Computed values

- palmierite-type Ba₃Nb₂O₈ (R3̄m, #166): HSE06+BSE binding energy E_bind of the lowest momentum-direct exciton 1.218 eV, excitation energy of the lowest-lying bright excitonic state 5.102 eV, index of refraction n at a wavelength of 589 nm accounting for electron-hole attraction 1.992
- ordered Al₁.₅In₀.₅S₃ (Cm, #8), +1% biaxial strain in the (001) plane: DFT-PBEsol computed Eg 2.32 eV
- Rb3SeO4H (P-43m): DFT-PBEsol formation enthalpy -1.17 eV per atom
- Hf1 Nb1 Pd1 (P4/nmm, #129), on the lattice of HfNbAg: DFT (r2SCAN) mean nearest-neighbour distance 2.781 Å, mean Pd-site bond distance (CN = 14) 3.071 Å
- Mo2 S5 Te1 W1 (P3m1, #156): r2SCAN+D3(BJ) atomic volume 19.0 Å^3/atom
- Al2 P1 Zr6 (P6̄2m, #189): PET-MAD-S 1.6 (machine-learned potential) atomic volume 20.5 Å^3/atom
- Au1 Ba2 Lu1 O6 (Fm3̄m, #225): DFT (r2SCAN) electron effective mass 0.44 m_0
- S2 Sb3 Sc1 Se4 (Pm, #6): r2SCAN+D3(BJ) electron effective mass 0.33 m_0